Simulation summary

## hafnium vanadium oxide HfVO4 (space group P21/c), (010)-oriented surface, d_slab = 7.7 Å
DFT-r2SCAN results
calculated band gap: 0.3 eV

## intermetallic Sc3Ir2In3(10-10) slab (space group P-62m), d_slab = 12.8 Å
DFT-HSE06 results
calculated band gap: 0.0 eV

## zirconium platinum silicide ZrPt2Si2 (space group P4/nmm), (100)-oriented surface, d_slab = 3.9 Å
DFT-PBEsol results
calculated band gap: 0.0 eV

## AuSnSb2 (space group I-42d)
HISS results
calculated band gap: 0.0 eV

## cobalt silicide Co2Si3 (space group P-3m1)
DFT-r2SCAN results
calculated band gap: 0.0 eV

## cesium rubidium gold phosphide CsRbAuP (space group Ama2), (110)-oriented surface, d_slab = 12.2 Å
DFT-PBEsol results
calculated band gap: 0.0 eV

## platinum copper antimonide Pt6Cu5Sb, (001) slab, thickness ≈ 12 Å, indices referred to the ordered cell
HSE12 results
calculated band gap: 0.0 eV

## intermetallic TiCo2Ga3 (space group Cmcm)
DFT-HSE06 results
calculated band gap: 0.0 eV

## intermetallic Zr2Rh2Au(100) slab (space group P4/mbm), d_slab = 3.7 Å
DFT-HSE06 results
calculated band gap: 0.0 eV

## La3AuZn2 (space group P4/mmm), (110) surface, 5.3 Å film
DFT-r2SCAN results
calculated band gap: 0.0 eV

## La2Ru2Ga2C, (100) film, about 13 Å thick (on the ordered crystal's own axes), with Al for the outermost Ga
HSE12s+SOC results
calculated band gap: 0.0 eV

## Ir5Rh4 (space group Immm), (010) surface, 8.1 Å film
N12 results
calculated band gap: 0.0 eV